First-principles data

With PBEsol0, we obtain for Ge<sub>2</sub>SnC<sub>3</sub> (P3m1) a calculated E<sub>gap</sub> of 1.42 eV.